[LDA] gallium monophosphide, +4.5% shear strain between [110] and [001]: mean electron effective mass = 0.18 m_e; vs lab value: unstrained GaP (zincblende, F-43m): electron mass = 0.35 m_e
[HSE06] h-scandium(III) nitride: computed smallest direct gap = 2.250 eV; vs lab value: ScN (rock-salt, Fm-3m): smallest direct gap = 2.1 eV